- Ag₂CdSiTe₃S (space group Cm): GW (G0W0@r2SCAN) calculated minimum vertical gap between the valence and conduction bands 1.41 eV, spectral weight of the quasiparticle peak at the VBM 0.77, spectral weight of the quasiparticle peak at the CBM 0.79, calculated electronic band gap Eg with SOC included 1.29 eV, calculated minimum vertical band gap in the presence of SOC 1.32 eV
- Ba₂MnPd₄As₃ (space group P4̄m2): r²SCAN As 4s PDOS per atom integrated over occupied states 1.7, arsenic 4s band centre (filled states only, Fermi level at zero) -11.18 eV, As 4p PDOS per atom integrated over occupied states 4.0, arsenic 4p band centre (filled states only, Fermi level at zero) -3.30 eV